First-principles data

compound & system & theory & remark & base-10 logarithm of the per-site forward rate constant in s⁻¹ at 200 °C and unit coverages & base-10 logarithm of the per-site forward rate constant in s⁻¹ at 300 °C and unit coverages & base-10 logarithm of the per-site forward rate constant in s⁻¹ at 400 °C and unit coverages & log10 of the site-normalized backward rate constant in s⁻¹ at unit coverages, 300 °C \\
\hline
the reaction Mo(acac)* + O* → Mo(CH3C(O)CC(CH3)O)* + OH* on Mo(110) & acac: acetylacetonate & harmonic transition-state theory on optB88-vdW//rev-vdW-DF2 & the same calculation in rev-vdW-DF2 missed its lab check on barriers; the barrier may be far too high, as the path may not begin at the reactant's lowest pose & -5.2 & -2.0 & 0.2 & 4.0 \\